Computed values

Task: estimate the r2SCAN result for the (100) surface of Co2Be (space group I4/mmm).
Answer: surface energy 2.74 J/m²

Task: estimate the r2SCAN result for Ca2BiGaO6 (space group P21/c).
Answer: volume 12.2 Å³ per atom

Task: estimate the r2SCAN result for Ni2FeSe4 (space group C2/m).
Answer: magnetic moment 0.25 μB per atom

Q: What does r2SCAN give for Mo7Sb8Se14 (space group P3)?
A: The formation energy is -0.50 eV per atom.

Q: What does r2SCAN+rVV10 give for RbCu3S2 (space group P-3m1)?
A: The formation energy is -0.57 eV per atom.

Task: estimate the r2SCAN+rVV10 result for alpha-BaZr(PO4)2.
Answer: calculated band gap 5.00 eV

Task: estimate the r2SCAN result for Zn8RuTa7O28 (space group P1).
Answer: bulk modulus 132 GPa

Task: estimate the r2SCAN result for La3InTe6 (space group Cmc21).
Answer: magnetic moment 0.00 μB per atom

Task: estimate the HSE06 result for Mg2CdWO6 (space group R3).
Answer: calculated least direct gap 4.47 eV, calculated band gap with spin-orbit coupling 4.26 eV, density 6.44 g/cm³ and energy above competing phases 24 meV/atom

Q: What does r2SCAN+rVV10 give for Tb2Au2In (space group P4/mbm)?
A: The volume is 23.1 Å³ per atom.

Q: What does r2SCAN give for the (110) surface of MnAlSiO5 (space group Pnnm)?
A: The ionization energy is 7.31 eV.

Task: estimate the r2SCAN result for a neutral Al vacancy in InAlO3 (space group P63/mmc).
Answer: change of the net moment by a vacancy 3 μB